{"compound": "Fe1 Na1 O7 V2", "space_group": "#13", "method": "r²SCAN", "magnetic moment per atom [μB/atom]": 0.0}
{"compound": "Ir2 O5 Sr2", "space_group": "#123", "method": "PBEsol", "magnetic moment per atom [μB/atom]": 0.2}
{"compound": "manganese phosphorus triselenide", "space_group": "#12", "method": "r2SCAN0", "magnetic moment per atom [μB/atom]": 0.0}
{"compound": "Ag1 Al1 O8 V3", "space_group": "#8", "method": "r²SCAN", "magnetic moment per atom [μB/atom]": 0.2}
{"compound": "Fe2 Mn1 Ni9", "space_group": "#123", "method": "PBEsol", "magnetic moment per atom [μB/atom]": 1.2}
{"compound": "neodymium monoselenide", "space_group": "#225", "system": "constrained to the NdTe lattice", "method": "r²SCAN", "magnetic moment per atom [μB/atom]": 1.9}
{"compound": "VPd3Ni2SiGe2", "space_group": "Pm", "system": "+1.2% biaxial strain in the (001) plane", "method": "revPBE", "magnetic moment per atom [μB/atom]": 0.2}
{"compound": "O9 Ru1 Sr3 Ti2", "space_group": "#123", "method": "LDA", "magnetic moment per atom [μB/atom]": 0.0}